Simulation summary

Calculations on Ba3Sn8Bi in P3m1 with r2SCAN yield an electronic density of states near the Fermi level (within about 0.4 eV) of 0.442 states/eV per atom.
Calculations on a neutral S monovacancy (site 2 of 4) in TaMoS4 in R3m (24 atoms per supercell) with r²SCAN+D3(BJ)-ATM+SOC yield an electronic density of states near the Fermi level (within about 0.4 eV) of 0.199 states/eV per atom.
With BEEF-vdW, we obtain for Sc3NbO in R-3m an electronic density of states near the Fermi level (within about 0.4 eV) of 1.106 states/eV per atom.
With HSE06, we obtain for a neutral Se monovacancy (6-fold site) in a sheet of In3Se4 (28 atoms per supercell) an electronic density of states near the Fermi level (within about 0.4 eV) of 0.116 states/eV per atom.
Calculations on a Ta-on-Y substitution (20-fold site) in YCuAl2 in C2/m (1 out of 9) with AM05 yield an electronic density of states near the Fermi level (within about 0.4 eV) of 0.518 states/eV per atom.
With r2SCAN, we obtain for Hf3Ta2NbC6 in Pmm2 an electronic density of states near the Fermi level (within about 0.4 eV) of 0.244 states/eV per atom.
With PBEsol, we obtain for As substituting for Si in Fe5Si in P4/mmm (1 in 4) an electronic density of states near the Fermi level (within about 0.4 eV) of 0.968 states/eV per atom, an electron spin polarization in an energy window around E_F of 25.35 %, a net magnetic moment of the simulation cell (spin only) of 36.87 Bohr magnetons and a largest single-site spin moment (m_max) of 2.440 Bohr magnetons.
With HSE06, we obtain for a Ni-on-Co substitution in Y2CoZn in Fm-3m (1 out of 8) an electronic density of states near the Fermi level (within about 0.4 eV) of 0.537 states/eV per atom.
With MS1, we obtain for L10 VIr in P4/mmm an electronic density of states near the Fermi level (within about 0.4 eV) of 0.984 states/eV per atom.
With HISS, we obtain for a neutral Ca monovacancy (6-fold site) in Ca2RhGeSn in C2/m (30 atoms per supercell) an electronic density of states near the Fermi level (within about 0.4 eV) of 0.344 states/eV per atom.
With HISS, we obtain for an Y-on-Gd substitution in MgGdAg in P31m (1 out of 9) (remark: not the ground state) an electronic density of states near the Fermi level (within about 0.4 eV) of 0.576 states/eV per atom, an electron spin polarization in an energy window around E_F of 3.60 %, a net magnetic moment of the simulation cell (spin only) of 65.22 Bohr magnetons and a largest single-site spin moment (m_max) of 7.404 Bohr magnetons.
With PBEsol, we obtain for Sr2Ag3AlSn4 in P-4m2 (remark: doubtful) an electronic density of states near the Fermi level (within about 0.4 eV) of 0.264 states/eV per atom.
Calculations on Sr8Cu7Pd in P-6m2 (far pair) with PBEsol yield an electronic density of states near the Fermi level (within about 0.4 eV) of 0.596 states/eV per atom.
Calculations on Br substituting for Se in Sc5PSe4 in I4/m (1 in 12) with r2SCAN yield an electronic density of states near the Fermi level (within about 0.4 eV) of 0.478 states/eV per atom.
Calculations on Sc6Sb5Se in C2/m with HSE06 yield an electronic density of states near the Fermi level (within about 0.4 eV) of 0.202 states/eV per atom.
With PBEsol, we obtain for a neutral Ag monovacancy (site 1 of 2) in AgSbTe2 in P-3m1 (36 atoms per supercell) an electronic density of states near the Fermi level (within about 0.4 eV) of 0.505 states/eV per atom.